Computed values

SrSi2 (space group P6/mmm) by DFT (PBEsol) (remark: without LO-TO splitting) => maximum zone-center phonon frequency (no LO-TO splitting) 422 cm⁻¹
Mo6Cu7 (space group R-3m) by DFT (PBEsol) => a-axis length 4.774 Å, lattice constant c 25.73 Å, ρ_calc 10.01 g/cm³, average nearest-neighbour interatomic distance 2.464 Å, min. Mo–1NN distance 2.354 Å, longest Mo bond length in the first coordination shell 2.999 Å